ordered Ta₀.₂₅Nb₀.₇₅Pd₂ (#71) by MS-B86bl (remark: doubtful: it includes the strain energy of another functional's geometry) → excess enthalpy over a mechanical mixture of I4/mmm TaPd₂ and I4/mmm NbPd₂ -0.108 meV/atom
CaHfCu₄Al₂ (#187) by AM05 → D(E) averaged from about 0.4 eV below to about 0.4 eV above EF 0.449 states/eV per atom
VPd₆Cu₅ (010) surface (#65), 11.7-Å-thick slab by r2SCAN meta-GGA → specific surface energy 1.64 J/m^2
NbWC₂ (#44) by r2SCAN meta-GGA → D(E) averaged from about 0.4 eV below to about 0.4 eV above EF 0.495 states/eV per atom, excess enthalpy over a mechanical mixture of P6̄m2 WC and P6̄m2 NbC 15.62 meV/atom
GaAl₃As₃Sb (#38), substitutional Sn impurity at the Al site (next to 2 As and 2 Sb), site fraction 1/12 by r2SCAN+SOC → energy of substitution 1.73 eV
BaPtGa (P4/nmm), (100) surface, 11.6 Å film by DFT (PBEsol) → specific surface energy 0.73 J/m^2
VCl₂I (#38), substitutional Pb impurity at the vanadium site, site fraction 1/8 by r2SCAN+D3(BJ) → unit-cell parameter a 6.307 Å, b lattice parameter 11.78 Å, c 6.489 Å, average nearest-neighbor distance at the 4-coordinate dopant site 2.828 Å, change in cell volume per atom 3.577 %
TiSi4C5 (Imm2), Ge substituting for C (next to 4 Si), 1 in 25 by DFT (PBEsol) (remark: doubtful: the cell isn't fully relaxed) → energy of substitution 2.93 eV